N12 run on monoclinic La3K3S3TeSe2 (Cm, #8) finished: formation energy per atom = -1.69 eV/atom
PET-OMat-S (machine-learned potential) run on cubic ZnNiPtHf (F-43m, #216) finished: formation energy per atom = -0.66 eV/atom
PET-MAD-S 1.6 (machine-learned potential) run on rhombohedral Al2GaB2Sb5 (R3m, #160) finished: formation energy per atom = 0.13 eV/atom
r²SCAN run on NbPd6Ga (P4/mmm) finished: formation energy per atom = -0.50 eV/atom